Simulation summary

compound & case & theory & remark & Al 2p binding energy shift with respect to the same atom without the defect [eV] \\
\hline
Si3N4/Al0.25Ga0.75N (polar faces) & Al atom (bonded to 3 N at 1.86 to 1.90 Å and 1 Se at 2.38 Å; bonded to the added Se; 1.0 Å into the Al0.25Ga0.75N from the interface at the metal face (0001) of Al0.25Ga0.75N) at an N dangling bond (backed by two Si and one Al) with Se in place of the N (charge +2; 1.4 Å into the amorphous Si3N4 from the interface at the metal face (0001) of Al0.25Ga0.75N) in a stack & HSE06 ΔSCF & atoms' shifts narrowly missed their lab check; one small model of the interface; includes a wider rearrangement of the stack; its carriers may lie in a trap of the stack's own; a bond of the stack has broken; the frozen core made Al's shifts 12% off in test molecules & 0.40 \\